| compound | space group | observed | functional | remark | formation energy per atom [eV per atom] |
|---|---|---|---|---|---|
| SrAg2SiSe4 | I-42m | - | r2SCAN+rVV10 | - | -0.9 |
| rhombohedral scandium(III) oxide | R-3c | Sc2O3 (C-type (bcc), Ia-3): formation enthalpy = -1909 kJ/mol (298.15 K) | r2SCAN+D3(BJ)-ATM | - | -3.9 |
| GaTaO4 | Cmmm | - | MS2 | - | -2.5 |
| TiCoNiAl | Pmmm | - | LDA | doubtful: it includes the strain energy of another functional's geometry | -0.6 |